{"formula": "tetragonal YCu4Al8", "sg": "I4/mmm", "xc": "DFT (PBE)", "net magnetization [μ_B/atom]": 0.00}
{"formula": "CsBa2BrCl4", "sg": "I4/mcm", "xc": "r²SCAN+rVV10", "net magnetization [μ_B/atom]": 0.00}
{"formula": "orthorhombic NaLi2AuO2", "sg": "Ibam", "xc": "HSE06+D3", "net magnetization [μ_B/atom]": 0.00}
{"formula": "monoclinic Zn2GaSi2As5", "sg": "C2", "xc": "DFT (r2SCAN)", "net magnetization [μ_B/atom]": 0.00}